| Crystal | System | Functional | Remark | Result |
|---|---|---|---|---|
| aqueous cleavage of the Ge-Ge bond of Ge(OGeH3)3-GeH3 (a cluster model of germanium under its native oxide) by OH⁻ | 3 further explicit waters, etchant at 1 mol/L, associative path | LC-ωPBE-D3(BJ)/SMD//B3LYP-D4 | this method missed its lab check | Gibbs free energy of the reactant complex relative to the separated reactants at 25 °C 33.7 kJ mol⁻¹; relative Gibbs energy of TS1 (Ge-O formation, 25 °C, separated reactants taken as zero) 54.8 kJ mol⁻¹; free-energy difference at 25 °C (first intermediate, an adduct, minus separated reactants) 26.6 kJ mol⁻¹; ΔG(TS2, Ge–Ge cleavage) vs. separated reactants at 25 °C 92.6 kJ mol⁻¹; Gibbs free energy of the second intermediate (bond cleaved, new group on the central atom) relative to the separated reactants at 25 °C 74.6 kJ mol⁻¹; Gibbs energy ΔG of transition state 3 (hydrogen transfer step) with respect to infinitely separated reactants at 25 °C 85.1 kJ mol⁻¹ |
| hydroxylated α-Al2O3(0001), with 15.3 bridging OH per nm² | O atom (bonded to C and Hf; accepting an H bond from O; one of 4 alike) of intact adsorbed Hf(OEt)4, coverage 0.73 per nm² | r2SCAN+rVV10 | - | d_O-C 1.41 Å; d_O-Hf 1.97 Å; hydrogen-bond distance to the H of the donor O–H group 1.84 Å; height above the topmost non-hydrogen atom of the adsorbate-free surface 2.3 Å |
| acetic acid/Ti(0001) adsorption system with a clean substrate surface | coverage 0.84 per nm², intact | rev-vdW-DF2 | the program warned about an electronic state; at best metastable, as a reacted form is lower in r2SCAN+rVV10 | shortest O(adsorbate)-Ti(surface) bond length 2.03 Å |
| non-crystalline In–Ga–Zn oxide with [In]:[Ga]:[Zn] = 3:1:2 | O atom (bonded to 1 In, 2 Ga and 1 Zn; 3.41 Å from the defect) at interstitial H (charge +1; as a hydroxyl; nearest metals Zn at 2.5 Å, Ga at 2.5 Å, In at 2.6 Å, In at 2.8 Å and In at 2.9 Å) | LAK on r2SCAN geometries | such values missed their lab check; a learned potential made the glass; the sign means little, as η is near 1 | C_Q(¹⁷O) -2.49 MHz |